Calculated properties

With r2SCAN+rVV10, we obtain for the reaction Ga(CH3)3(g) → Ga(CH3)2* + CH3* (dissociative adsorption; Ga(CH3)2 goes to the As atom and CH3 to the Ga atom) at a threefold atom at the trench's edge and the dimer atom that it bears (bare Ga and bare As) on clean GaAs(001) β2(2×4) (2.55 nm² cell) a d(Ga-As) of the new bond, product of 2.49 Å and a d(C-Ga) of the new bond, product of 1.96 Å.